DFT results

bare Mo(110), surface Mo atom (bonded to 10 Mo, and to Ti and Br of the adsorbate; 0.1 Å below the adsorbate-free surface's top heavy atom; one of 2 alike) beside intact adsorbed TiBr4, coverage 0.89 per nm² by PBEsol ΔSCF on r2SCAN+rVV10 geometries (remark: its lab check passed, but had no case like this; partly dissociated, with a bond stretched by over 18%; at best metastable, as a reacted form is lower) => binding energy of the Mo 3d5/2 photoemission line (zero at the Fermi level, calibrated using one measured line) 227.48 eV, molybdenum 3d5/2 core-electron binding energy shift (ΔCEBE) from the same level in the substrate -0.41 eV